DFT results

[optPBE-vdW] Ag3 F1 O4 Se1 (#215): computed minimum vertical band gap = 0.980 eV
[Stillinger-Weber (force field)] ordered Hg0.8Zn0.2S (#119): G_VRH = 21.80 GPa, Hill-averaged Young's modulus = 59.40 GPa, C11 = 112.2 GPa, C12 = 47.99 GPa, C13 = 58.36 GPa, C33 = 94.93 GPa
[HSE06+D3(BJ)] Ti2Mo2S5Te3 (P3m1), +1.5% uniaxial strain along [1-100]: computed E_gap = 0.00 eV
[DFT-PBEsol] ordered TiNiGe0.5Si0.5 (#160) (remark: without LO-TO splitting): maximum zone-center phonon frequency (no LO-TO splitting) = 357 cm⁻¹
[DFT (LDA)] Al1 Mg1 Ni2 (#123), on the lattice of MgPt2Al: DOS near E_F (about ±0.2 eV) = 0.549 states/eV per atom, average Fermi velocity = 4.522 10⁵ m/s
[DFT-PBEsol] Ag1 Ga1 S4 Zn2 (#121): static dielectric constant ε_0 = 9.6
[DFT-PBEsol] BeZn3Se4 (Pm): lowest zone-center optical phonon frequency (negative if imaginary) = 54.24 cm⁻¹, average ε_∞ = 6.925, orientationally averaged refractive index in the long-wavelength limit = 2.631
[DFT-PBEsol] ordered YZrZn0.5Cd1.5 (#107): volume = 22.1 A^3/atom
[DFT-PBEsol] Ti3PtZn2 (P4mm): ρλ perpendicular to the c-axis = 13.02 10⁻¹⁶ Ω m², product of resistivity and electron mean free path along the c direction = 117.7 10⁻¹⁶ Ω m², ν_VRH = 0.321
[DFT (LDA)] Ba1 La3 Pd1 (#221): ν_VRH = 0.428, v_L (polycrystal) = 2.751 km s⁻¹, v_t (polycrystal) = 0.974 km s⁻¹, Debye characteristic temperature from elastic data = 98.52 K
[evGW@r2SCAN] tetragonal scheelite BiVO4, -1% biaxial strain in the (001) plane: computed E_gap = 4.11 eV
[DFT (LDA)] beta-NiAl, +1% uniaxial strain along [110]: DOS near E_F (about ±0.2 eV) = 0.398 states/eV per atom, average Fermi velocity = 7.242 10⁵ m/s, E_strained − E_unstrained = 0.992 meV atom⁻¹, uniaxial tensile stress (negative in compression) = 2.687 GPa
[MS-B86bl] ordered ZnSn0.5Si0.5SbP (#1): volume = 24.9 A^3/atom
[SOGGA] Ag1 Cd1 Cl6 Na1 Pb1 (#146) (remark: doubtful: it includes the strain energy of another functional's geometry): formation energy = -1.08 eV atom⁻¹
[MACE-MPA-0 (machine-learned potential)] LaRh2Pd4 (I4/mmm): C44 = 38.86 GPa, ν_VRH = 0.351, v_L (polycrystal) = 4.076 km s⁻¹, v_t (polycrystal) = 1.954 km s⁻¹, Debye characteristic temperature from elastic data = 251.6 K
[DFT (LDA)] Hf2 S2 Se4 Sn1 (#156): computed minimum vertical band gap = 1.195 eV
[DFT (LDA)] Ag1 Ba1 P1 (#194): formation energy = -0.78 eV atom⁻¹
[vdW-DF] Cl2 F1 Pb1 (#139) (remark: doubtful: the gap is so narrow that the bands may be inverted): electron band mass = 0.28 mₑ
[PBEsol+SOC] Au1 Mg1 Zn1 Zr1 (#216): formation energy = -0.47 eV atom⁻¹
[r2SCAN+rVV10] Se8 Sn3 Zr1 (#164): volume = 26.2 A^3/atom
[DFT-PBEsol] In2Al3P4Sb (R3m): bulk elastic modulus = 70 GPa
[HISS+SOC] Pd1 Te1 (#63): DOS near E_F (about ±0.2 eV) = 0.301 states/eV per atom, average Fermi velocity = 6.515 10⁵ m/s
[WC] In1 O4 P1 (#82): Debye characteristic temperature from elastic data = 176.5 K
[rVV10] ordered CdSn0.5Ge0.5Br4 (#2): formation energy = -1.04 eV atom⁻¹